Calculated properties

Task: estimate the DFT-r2SCAN result for NaLiBrCl (R3m).
Answer: ρ_calc 2.21 g/cm^3, ΔE vs. competing phases 74 meV atom⁻¹ and atomization energy per atom 3.18 eV per atom

Q: What does r2SCAN with the coupling to phonons give for Al12CuTb4 (Im-3m)?
A: The electronic specific heat coefficient γ calculated with r2SCAN is 14.06 mJ/(mol K²).

Task: estimate the DFT-r2SCAN result for Ag4Pd4Sm (I4/mmm) (remark: 4f moments left out).
Answer: net magnetic moment μ 0.0 μB/atom

Q: What does DFT-r2SCAN give for hexagonal zirconium monoxide?
A: The G is 127 GPa and the modulus of elasticity is 316 GPa.

Task: estimate the DFT-r2SCAN result for Ir2B (P63/mmc).
Answer: net magnetic moment μ 0.0 μB/atom

Task: estimate the DFT-r2SCAN result for Zn10Pd9 (Immm).
Answer: ρ_calc 10.12 g/cm^3, ΔE vs. competing phases 7 meV atom⁻¹, atomization energy per atom 3.28 eV per atom and DOS(E_F) 0.22 per eV per atom

Task: estimate the DFT-r2SCAN result for OsRuRe (Cmcm).
Answer: atomic volume 14 Å3/atom

Q: What does DFT-r2SCAN give for ordered Sc0.125Al0.875N (P3m1)?
A: The E_f is -1.6 eV per atom.

Q: What does r2SCAN, of the electrons alone, at long wavelengths give for MnSi3P5 (P1)?
A: The birefringence Δn is 0.515 and the index of refraction is 4.225.

Task: estimate the DFT-HSE06 result for EuBaF4 (R-3m).
Answer: computed E_g 2.6 eV

Task: estimate the r2SCAN+U result for Ti2WO7 (C2/m).
Answer: E_f -2.8 eV per atom

Task: estimate the DFT-r2SCAN result for Ir3In3Ge4 (Im-3m).
Answer: width of the energy window where the principal components of Re ε differ in sign 0.00 eV, CIELAB chroma 5, L* value 68, CIELAB red–green component 1, b* value -5 and minimum plasma frequency over polarization directions 3.28 eV